Relaxed structures from a DFT study of In on Cd's site at the Te core of the 30° Shockley partial in CdTe (F-43m)

They can include metastable forms and reference structures, such as a clean host or a free molecule. Learned potentials proposed many of the starting structures, and made any amorphous part.

The defect in the dipole's cell (Cd287InTe288, charge +3), relaxed in r2SCAN:
576
Lattice="24.8616 -22.7179 1.0841 23.4425 22.7179 -1.3517 0 0 18.5481" pbc="T T T"
Cd 33.172 11.842 -0.658
Cd 17.089 11.772 -0.555
Te 17.126 14.629 -0.55
Te 27.878 7.079 -0.454
Cd 22.49 8.004 -0.452
Cd 30.537 8.045 -0.526
Te 22.474 10.845 -0.487
Te 30.512 10.875 -0.544
Cd 25.152 11.794 -0.485
Te 25.171 14.636 -0.455
Cd 19.818 15.562 -0.467
Cd 27.844 15.595 -0.494
Cd 27.953 4.249 -0.362
Te 19.891 18.412 -0.38
Te 27.901 18.437 -0.401
Cd 22.583 19.376 -0.353
Cd 25.513 0.465 -0.16
Cd 33.469 0.51 -0.146
Cd 31.094 -3.348 0.095
Te 36.622 -4.2 0.197
Te 17.77 -8.051 0.349
Cd 36.6 -7.081 0.315
Cd 15.03 -3.289 0.334
Cd 12.404 -7.121 0.613
Cd 39.334 -3.378 0.61
Te 9.73 -8.051 0.749
Te 12.395 -4.303 0.713
Cd 7.124 -3.306 0.884
Te 39.6 -0.503 0.923
Te 47.626 -0.499 0.89
Cd 44.968 0.467 0.936
Te 7.285 -0.465 1.029
Cd 4.623 0.506 1.103
Te 4.885 3.332 1.327
Cd 39.954 4.37 1.331
Cd 7.583 4.274 1.356
Te 7.66 7.113 1.436
Te 39.928 7.174 1.414
Cd 10.369 8 1.535
Cd 37.231 0.752 1.569
Te 13.139 3.19 1.616
Te 37.252 3.508 1.641
Cd 34.531 8.112 1.633
Cd 13.069 11.808 1.631
Te 15.769 7.067 1.724
Te 34.527 10.927 1.652
Cd 15.787 4.224 1.773
Te 31.891 7.106 1.79
Cd 18.456 8.003 1.815
Te 18.447 10.85 1.77
Te 26.498 10.858 1.833
Cd 21.132 11.787 1.829
Cd 29.167 11.815 1.779
Te 29.176 14.651 1.817
Te 21.256 3.299 1.925
Cd 31.928 4.284 1.87
Te 23.851 7.075 1.872
Cd 26.524 8.022 1.862
Te 21.162 14.633 1.851
Cd 23.844 15.584 1.868
Cd 26.593 19.403 1.93
Cd 13.682 0.359 2.032
Te 29.297 3.286 1.965
Cd 23.933 4.24 1.962
Te 23.916 18.428 1.957
Cd 21.499 0.476 2.134
Te 18.84 -0.494 2.173
Te 26.847 -0.494 2.176
Te 34.857 -0.501 2.185
Cd 29.505 0.461 2.163
Te 24.371 -4.258 2.367
Te 32.489 -4.263 2.428
Cd 19.014 -3.32 2.423
Cd 27.047 -3.328 2.359
Te 21.728 -19.421 2.522
Cd 24.408 -18.446 2.452
Te 24.476 -15.611 2.533
Cd 27.157 -14.656 2.507
Te 27.178 -11.816 2.52
Cd 29.861 -10.879 2.536
Te 21.78 -8.032 2.537
Te 29.849 -8.033 2.484
Cd 24.456 -7.096 2.475
Cd 32.537 -7.122 2.54
Cd 35.181 -3.367 2.478
Cd 19.173 -14.625 2.629
Te 35.249 -11.86 2.607
Cd 21.823 -10.865 2.568
Te 37.948 -8.043 2.647
Te 16.371 -4.302 2.611
Te 19.145 -11.803 2.674
Cd 16.421 -7.126 2.671
Cd 13.768 -10.885 2.849
Cd 40.647 -7.147 2.85
Te 13.755 -8.063 2.907
Te 40.705 -4.283 2.927
Cd 43.42 -3.363 3.024
Cd 8.4 -7.107 3.075
Cd 11.103 -3.294 3.056
Te 8.44 -4.274 3.178
Te 11.198 -0.473 3.214
Te 43.61 -0.516 3.239
Cd 40.994 0.512 3.248
Cd 8.581 0.567 3.34
Te 3.35 -0.474 3.444
Cd 0.677 0.476 3.48
Te 41.191 3.317 3.633
Te 8.963 3.361 3.67
Cd 38.586 8.105 3.745
Cd 11.715 4.238 3.838
Te 11.707 7.079 3.88
Te 35.899 7.205 3.942
Cd 35.854 4.407 3.974
Cd 14.402 7.998 4.033
Te 14.411 10.856 3.965
Cd 33.171 11.844 3.98
Te 17.216 3.304 4.116
Te 19.819 7.085 4.146
Cd 30.534 8.044 4.111
Te 30.511 10.874 4.092
Cd 17.099 11.784 4.085
Te 17.131 14.639 4.088
Cd 27.853 15.606 4.142
Te 33.279 3.317 4.196
Cd 19.895 4.251 4.23
Te 27.875 7.077 4.182
Cd 22.503 8.018 4.188
Te 22.481 10.857 4.151
Cd 25.159 11.804 4.153
Te 25.18 14.645 4.183
Cd 19.824 15.566 4.171
Te 27.92 18.448 4.238
Te 25.284 3.29 4.294
Cd 27.945 4.245 4.275
Te 19.893 18.415 4.257
Cd 22.586 19.376 4.281
Te 14.937 -0.518 4.503
Te 22.818 -0.483 4.479
Te 30.858 -0.51 4.497
Cd 17.555 0.51 4.489
Cd 25.488 0.462 4.479
Cd 33.474 0.511 4.495
Cd 28.419 -18.442 4.742
Te 20.349 -4.263 4.75
Te 28.414 -4.263 4.688
Cd 23.016 -3.315 4.678
Cd 31.096 -3.347 4.732
Te 25.734 -19.407 4.761
Cd 20.434 -18.438 4.847
Te 28.501 -15.604 4.819
Cd 31.192 -14.665 4.849
Cd 25.833 -10.876 4.838
Te 25.805 -8.036 4.796
Cd 28.485 -7.106 4.796
Te 36.622 -4.202 4.832
Te 20.472 -15.609 4.939
Cd 23.151 -14.653 4.856
Te 23.154 -11.817 4.883
Te 31.218 -11.819 4.854
Cd 33.916 -10.908 4.928
Te 33.917 -8.044 4.865
Cd 20.431 -7.097 4.856
Cd 36.598 -7.084 4.949
Cd 15.034 -3.314 4.919
Cd 17.799 -10.87 4.999
Te 17.762 -8.042 4.993
Te 15.119 -11.796 5.16
Cd 12.413 -7.144 5.238
Cd 39.333 -3.379 5.246
Te 12.412 -4.32 5.329
Te 9.732 -8.048 5.383
Cd 7.147 -3.298 5.508
Te 47.622 -0.499 5.512
Te 39.602 -0.504 5.561
Cd 12.494 0.398 5.642
Cd 44.965 0.468 5.564
Te 7.388 -0.458 5.712
Cd 4.703 0.494 5.772
Te 4.909 3.327 5.969
Cd 7.609 4.27 5.994
Cd 39.955 4.37 5.968
Te 39.929 7.174 6.05
Te 13.029 3.199 6.149
Te 7.671 7.109 6.09
Cd 37.234 0.753 6.208
Cd 10.381 7.991 6.223
Te 37.252 3.509 6.279
Cd 34.53 8.112 6.27
Te 34.526 10.928 6.288
Cd 13.066 11.818 6.27
Cd 15.739 4.133 6.382
Te 15.738 7.003 6.358
Te 31.89 7.106 6.427
Te 18.437 10.827 6.408
Cd 29.169 11.818 6.415
Cd 31.925 4.283 6.507
Te 23.853 7.073 6.511
Cd 18.418 7.973 6.452
Cd 26.525 8.022 6.5
Te 26.5 10.859 6.47
Cd 21.121 11.773 6.468
Te 21.157 14.622 6.489
Te 29.18 14.655 6.454
Cd 23.838 15.577 6.505
Te 21.25 3.296 6.567
Te 29.294 3.285 6.601
Cd 23.928 4.238 6.603
Te 23.911 18.422 6.593
Cd 26.588 19.393 6.563
Te 18.819 -0.497 6.83
Te 26.837 -0.495 6.811
Te 34.861 -0.502 6.825
Cd 21.486 0.473 6.794
Cd 29.496 0.459 6.799
Te 24.369 -4.26 7.001
Cd 27.045 -3.328 6.996
Cd 24.408 -18.446 7.082
Cd 27.158 -14.656 7.135
Te 29.852 -8.034 7.118
Cd 24.455 -7.098 7.112
Te 32.492 -4.263 7.064
Cd 35.184 -3.369 7.115
Cd 18.992 -3.334 7.061
Te 21.728 -19.421 7.156
Te 24.477 -15.612 7.166
Te 27.179 -11.817 7.154
Cd 21.823 -10.864 7.206
Cd 29.863 -10.88 7.165
Te 21.778 -8.031 7.175
Cd 32.54 -7.122 7.17
Cd 19.174 -14.624 7.266
Te 35.252 -11.865 7.261
Te 19.145 -11.802 7.31
Te 37.948 -8.035 7.286
Cd 16.411 -7.102 7.31
Te 16.337 -4.276 7.259
Cd 13.766 -10.874 7.49
Cd 40.647 -7.142 7.487
Te 13.746 -8.051 7.556
Te 40.706 -4.279 7.564
Cd 8.405 -7.102 7.712
Cd 43.421 -3.36 7.66
Cd 11.126 -3.332 7.66
Te 8.45 -4.266 7.816
Te 43.615 -0.513 7.874
Cd 40.996 0.512 7.885
Te 11.421 -0.548 8.027
Te 3.321 -0.481 8.052
Cd 0.655 0.481 8.101
Cd 8.716 0.505 8.059
Te 8.972 3.316 8.322
Te 41.193 3.316 8.269
Cd 38.585 8.102 8.38
Cd 11.729 4.104 8.494
Te 11.722 6.983 8.54
Cd 35.853 4.408 8.611
Te 35.897 7.205 8.579
Te 14.406 10.844 8.598
Cd 33.165 11.831 8.617
Cd 14.39 7.986 8.656
Cd 30.531 8.04 8.749
Te 30.505 10.869 8.73
Cd 17.094 11.779 8.718
Te 17.128 14.635 8.724
Te 17.151 3.273 8.757
Te 33.278 3.316 8.831
Te 19.8 7.053 8.776
Te 27.872 7.075 8.821
Cd 22.484 7.997 8.822
Te 22.473 10.84 8.787
Cd 25.151 11.792 8.79
Te 25.173 14.634 8.819
Cd 19.821 15.565 8.806
Cd 27.846 15.594 8.779
Te 25.283 3.287 8.931
Cd 19.85 4.212 8.861
Cd 27.944 4.244 8.913
Te 19.892 18.414 8.893
Te 27.906 18.437 8.873
Cd 22.584 19.377 8.916
Te 14.666 -0.602 9.037
Te 22.817 -0.489 9.123
Te 30.857 -0.513 9.13
Cd 17.366 0.462 9.062
Cd 25.486 0.461 9.12
Cd 33.472 0.51 9.13
Te 28.415 -4.267 9.322
Cd 23.017 -3.322 9.312
Te 25.73 -19.405 9.395
Cd 28.414 -18.44 9.365
Te 25.807 -8.038 9.43
Cd 28.488 -7.11 9.431
Te 20.346 -4.26 9.383
Cd 31.097 -3.351 9.369
Cd 20.436 -18.44 9.484
Te 28.493 -15.602 9.451
Cd 23.155 -14.656 9.491
Cd 31.176 -14.65 9.477
Te 23.157 -11.821 9.518
Te 31.215 -11.807 9.49
Cd 25.836 -10.878 9.474
Te 33.916 -8.029 9.503
Cd 20.43 -7.096 9.495
Te 36.623 -4.2 9.471
Te 20.475 -15.61 9.574
Cd 17.798 -10.868 9.633
Cd 33.908 -10.887 9.562
Te 17.759 -8.039 9.623
Cd 36.601 -7.082 9.59
Cd 14.976 -3.352 9.601
Te 15.12 -11.798 9.794
Cd 12.391 -7.153 9.894
Cd 39.335 -3.378 9.884
Te 9.715 -8.062 10.023
Te 12.352 -4.33 10.01
Cd 7.133 -3.319 10.149
Te 47.624 -0.498 10.147
Te 39.601 -0.503 10.196
Cd 44.966 0.467 10.203
Te 7.307 -0.473 10.313
Cd 4.64 0.503 10.372
Te 4.887 3.33 10.601
Cd 7.578 4.284 10.613
Cd 39.955 4.369 10.604
Te 7.659 7.119 10.711
Te 39.928 7.173 10.686
Cd 37.232 0.753 10.843
Cd 10.367 8.008 10.818
Te 13.121 3.216 10.886
Te 37.252 3.508 10.915
Cd 34.53 8.11 10.908
Te 34.525 10.925 10.927
Cd 13.07 11.808 10.908
Cd 15.777 4.233 11.048
Te 15.765 7.071 10.997
Te 18.445 10.847 11.044
Cd 31.926 4.282 11.144
Te 23.841 7.064 11.148
Te 31.89 7.105 11.064
Cd 18.456 8.001 11.088
Cd 26.515 8.015 11.136
Te 26.494 10.853 11.108
Cd 21.131 11.784 11.102
Cd 29.163 11.813 11.054
Te 21.16 14.63 11.125
Te 29.174 14.65 11.093
Cd 23.841 15.582 11.14
Te 21.233 3.286 11.195
Te 29.295 3.284 11.237
Cd 23.915 4.227 11.235
Te 23.91 18.426 11.229
Cd 26.586 19.401 11.199
Te 18.718 -0.492 11.418
Te 26.844 -0.499 11.442
Cd 13.601 0.418 11.376
Cd 21.409 0.456 11.397
Cd 29.501 0.459 11.434
Te 34.859 -0.502 11.461
Te 24.371 -4.262 11.635
Cd 27.046 -3.332 11.63
Cd 24.409 -18.447 11.721
Cd 24.458 -7.1 11.746
Te 32.492 -4.264 11.703
Cd 18.999 -3.318 11.692
Te 21.729 -19.422 11.793
Te 24.477 -15.612 11.804
Cd 27.158 -14.658 11.774
Te 27.18 -11.818 11.792
Cd 21.824 -10.869 11.839
Cd 29.862 -10.881 11.807
Te 21.782 -8.036 11.806
Te 29.851 -8.035 11.757
Cd 32.539 -7.124 11.815
Cd 35.183 -3.368 11.753
Cd 19.173 -14.626 11.9
Te 35.249 -11.855 11.887
Te 19.145 -11.804 11.942
Te 37.948 -8.043 11.924
Te 16.349 -4.29 11.889
Cd 16.415 -7.124 11.95
Cd 13.768 -10.89 12.127
Cd 40.647 -7.146 12.125
Te 13.751 -8.066 12.19
Te 40.705 -4.282 12.202
Cd 43.42 -3.363 12.297
Cd 8.399 -7.109 12.353
Cd 11.098 -3.318 12.364
Te 8.432 -4.271 12.46
Te 43.612 -0.515 12.509
Cd 40.994 0.511 12.522
Te 11.16 -0.448 12.625
Te 3.325 -0.475 12.694
Cd 0.656 0.477 12.742
Cd 8.507 0.586 12.653
Te 41.192 3.316 12.906
Te 8.924 3.37 12.953
Cd 38.587 8.1 13.02
Cd 11.663 4.234 13.086
Cd 35.855 4.406 13.248
Te 11.7 7.068 13.167
Te 35.899 7.204 13.216
Te 14.407 10.844 13.243
Cd 14.399 7.986 13.311
Cd 33.169 11.84 13.255
Te 17.207 3.302 13.391
Te 19.81 7.078 13.423
Cd 30.531 8.042 13.384
Te 22.475 10.85 13.425
Te 30.509 10.872 13.366
Cd 17.095 11.777 13.36
Cd 25.153 11.797 13.428
Te 17.128 14.633 13.363
Cd 19.82 15.562 13.445
Cd 27.842 15.595 13.418
Te 33.279 3.316 13.469
Cd 19.899 4.247 13.51
Cd 27.942 4.243 13.547
Te 27.873 7.074 13.454
Cd 22.497 8.011 13.464
Te 25.17 14.637 13.457
Te 19.889 18.412 13.531
Te 27.895 18.436 13.512
Te 25.281 3.287 13.563
Cd 22.581 19.374 13.554
Te 22.803 -0.487 13.717
Cd 25.474 0.458 13.736
Te 14.914 -0.537 13.817
Te 30.858 -0.511 13.766
Cd 17.577 0.529 13.816
Cd 33.474 0.511 13.768
Cd 23.017 -3.316 13.944
Te 25.728 -19.408 14.034
Cd 28.412 -18.438 14.011
Te 20.35 -4.264 14.006
Te 28.414 -4.265 13.96
Cd 31.096 -3.348 14.005
Cd 20.434 -18.439 14.119
Te 28.495 -15.601 14.091
Cd 23.152 -14.654 14.127
Cd 31.183 -14.66 14.12
Te 31.216 -11.815 14.129
Cd 25.834 -10.877 14.11
Te 25.806 -8.038 14.068
Te 33.917 -8.043 14.142
Cd 20.434 -7.1 14.124
Cd 28.486 -7.108 14.068
Te 36.622 -4.203 14.108
Te 20.473 -15.61 14.21
Te 23.155 -11.819 14.155
Cd 33.913 -10.906 14.208
Cd 36.598 -7.085 14.226
Cd 15.034 -3.383 14.235
Cd 17.801 -10.877 14.269
Te 17.766 -8.049 14.26
Te 15.121 -11.8 14.435
Cd 12.407 -7.161 14.524
Cd 39.334 -3.379 14.521
Te 12.401 -4.326 14.632
Te 9.725 -8.051 14.662
Cd 7.119 -3.315 14.788
Te 39.604 -0.504 14.836
Te 47.616 -0.499 14.783
Cd 44.959 0.467 14.838
Te 7.277 -0.472 14.965
In 12.523 0.365 15.037
Cd 4.618 0.507 15.039
Te 4.888 3.332 15.246
Cd 39.956 4.367 15.242
Cd 7.583 4.287 15.289
Te 39.93 7.171 15.324
Te 13.009 3.178 15.42
Te 7.658 7.12 15.366
Cd 37.235 0.752 15.482
Cd 10.371 7.986 15.51
Cd 34.531 8.111 15.544
Cd 13.064 11.813 15.547
Te 37.253 3.507 15.553
Te 15.721 6.971 15.639
Te 34.527 10.927 15.562
Cd 15.798 4.102 15.703
Te 31.89 7.106 15.699
Cd 18.405 7.957 15.731
Te 18.428 10.812 15.683
Te 26.499 10.858 15.744
Cd 21.112 11.764 15.742
Cd 29.168 11.815 15.691
Te 29.175 14.651 15.729
Te 21.263 3.297 15.84
Cd 31.925 4.283 15.779
Te 23.855 7.075 15.785
Cd 26.528 8.022 15.774
Te 21.15 14.614 15.763
Cd 23.83 15.572 15.78
Cd 26.575 19.39 15.841
Te 29.294 3.285 15.872
Cd 23.938 4.242 15.876
Te 23.899 18.417 15.868
Te 18.87 -0.498 16.105
Te 26.835 -0.494 16.068
Te 34.861 -0.502 16.098
Cd 21.525 0.475 16.055
Cd 29.494 0.459 16.066
Te 24.369 -4.259 16.269
Te 32.49 -4.261 16.338
Cd 19.012 -3.337 16.326
Cd 27.044 -3.326 16.266
Te 21.725 -19.422 16.43
Cd 24.404 -18.445 16.356
Te 24.474 -15.611 16.441
Cd 27.154 -14.655 16.41
Te 27.176 -11.815 16.429
Cd 29.859 -10.879 16.441
Te 21.779 -8.031 16.444
Te 29.849 -8.033 16.393
Cd 24.456 -7.097 16.382
Cd 32.537 -7.12 16.445
Cd 35.183 -3.368 16.389
Cd 19.176 -14.628 16.539
Te 35.249 -11.871 16.538
Cd 21.824 -10.865 16.477
Te 16.369 -4.298 16.546
Te 19.147 -11.806 16.581
Te 37.947 -8.04 16.561
Cd 16.424 -7.121 16.584
Cd 13.768 -10.879 16.765
Te 13.755 -8.056 16.832
Cd 40.646 -7.145 16.762
Te 40.706 -4.282 16.839
Cd 43.421 -3.361 16.935
Cd 11.094 -3.321 16.948
Cd 8.399 -7.106 16.994
Te 8.429 -4.271 17.093
Te 43.617 -0.514 17.152
Cd 40.999 0.511 17.162
Te 3.293 -0.484 17.338
Te 11.3 -0.524 17.349
Cd 8.636 0.483 17.268
Cd 0.631 0.482 17.382
Te 41.193 3.316 17.545
Te 8.942 3.297 17.595
Cd 38.586 8.099 17.654
Cd 11.696 4.057 17.831
Te 11.719 6.946 17.807
Cd 35.853 4.406 17.884
Te 35.897 7.204 17.852
Cd 14.382 7.971 17.942
Te 14.402 10.83 17.871
Te 17.195 3.248 18.054
Te 33.277 3.316 18.105
Cd 19.873 4.222 18.138
Te 19.806 7.061 18.051
Te 25.293 3.292 18.204
Te 14.84 -0.573 18.252
Te 22.85 -0.487 18.387
Te 30.852 -0.51 18.401
Cd 17.462 0.419 18.399
Cd 28.403 -18.435 18.647
Te 28.411 -4.263 18.596
Cd 23.025 -3.321 18.586
Te 25.721 -19.405 18.671
Te 28.486 -15.598 18.728
Cd 25.834 -10.875 18.75
Te 25.804 -8.035 18.706
Cd 28.485 -7.107 18.706
Te 20.358 -4.262 18.655
Cd 20.436 -18.439 18.759
Cd 23.154 -14.654 18.767
Cd 31.169 -14.647 18.761
Te 23.155 -11.818 18.794
Te 31.211 -11.805 18.766
Cd 33.906 -10.886 18.837
Te 33.914 -8.028 18.776
Cd 20.435 -7.095 18.767
Te 20.474 -15.61 18.85
Cd 17.803 -10.877 18.908
Te 15.123 -11.802 19.068
